compound & space group & theory & electronic density of states at the Fermi level N(E_F) [per eV per atom] \\
\hline
BaLaSn2 & Cmcm & r²SCAN & 0.48 \\
ScPd4 & Imma & r²SCAN & 0.56 \\
TaW3 & Cmmm & r²SCAN & 0.37 \\
Zr2VN2 & C2/m & r²SCAN & 0.38 \\
Ba5Au2Ga2 & Cmce & r²SCAN & 0.80 \\
Zr2IrAl8 & P4/mmm & r²SCAN & 0.33 \\
LaIr3P & I4mm & r²SCAN & 0.50 \\
La3Fe2Si7 & Cmmm & r²SCAN & 0.38 \\
Zr6Rh5Pt & Immm & r²SCAN & 0.80 \\
BaNiTiS3 & Cmcm & r²SCAN & 0.23 \\
MoNi2Pt9 & P4/mmm & r²SCAN & 0.95 \\
FeNiAl2 & Fm-3m & r²SCAN & 0.31 \\